Calculated properties

* gaseous WCl2Br3⁺, singlet, cation of: tribromodichlorotungsten: ωB97X-D3(BJ) energy of zero-point vibrations 0.160 eV, minimum harmonic frequency ω_min 41 cm^-1, highest vibrational frequency in the harmonic approximation 429 cm^-1
* wurtzite GaN in P63mc, Al on Ga's site next to F on N's site, in its lowest form at each charge: HSE06 (remark: it may have changed its form; not checked against measurements) change in defect formation energy at -2% biaxial strain in the (001) plane for charge state 0 -194 meV
* hydrogenated amorphous silicon nitride (SiN:H) with 20% H (modelled as Si44N62H26), one Xe atom, at one cell's bottleneck, in a ring of 9 Si and 9 N atoms, centred 1.68 Å from the nearest atom of the undisturbed glass, closest contact Xe to H 2.42 Å: r2SCAN+rVV10 (remark: not checked against measurements; the glass is a bond-switching model) overall permeation barrier along the optimal minimum-energy path (MEP) through the glass, referenced to the isolated gas species 3.21 eV, migration barrier from the lowest-energy site to the highest saddle point on the most favorable path through the glass 3.71 eV, zero-point energy correction to the permeation barrier 0.02 eV
* SiBrI₂_ads → SiBrI_ads + I_ads on silicon-terminated NbSi₂(10-12): RPBE//rev-vdW-DF2 (remark: not checked against measurements) Δ_rE for separately adsorbed species -0.47 eV
* the reaction SiCl3N(C(CH3)(NCH(CH3)2))(CH(CH3)2)* → SiCl2N(C(CH3)(NCH(CH3)2))(CH(CH3)2)* + Cl* on Co/Si-terminated CoSi(100): RPBE//rev-vdW-DF2 E_TS relative to the gas-phase reactant 1.74 eV
* AlH(CH₃)₂Cl* + TiCl₃* -> Ti(CH₃)Cl₃* + AlH(CH₃)Cl* on γ-TiAl(110) with Al termination: harmonic transition-state theory on RPBE//rev-vdW-DF2 (remark: a bond is so stretched that an adsorbate may be little more than its pieces; may include the slab's own magnetism) log10 of the forward reaction rate per site in s⁻¹ at unit coverages and 200 °C 2.5, log10 of the forward reaction rate per site in s⁻¹ at unit coverages and 300 °C 4.2, log10 of the forward reaction rate per site in s⁻¹ at unit coverages and 400 °C 5.4
* gas-phase dissociative ionization e⁻ + Se(OMe) → Se + OCH3⁺ (rearranged) + 2 e⁻: B2GP-PLYP-D3(BJ)//ωB97X-D3(BJ) (remark: not checked against measurements) minimum energy thermochemically required for the reaction at 0 K 9.54 eV
* monoclinic O₂Zr in P2₁/c, point defect Te_O, on O bonded to 3 Zr at 2.09 Å on average, magnetization 1 μB per cell at charge +1 and 0 μB per cell at charge 0: DD-r2SCAN (remark: it has rearranged away from the named sites; one charge is never the lowest (negative U)) (+1/0) donor level above the valence band 3.00 eV, (+1/0) donor level below the conduction band 3.01 eV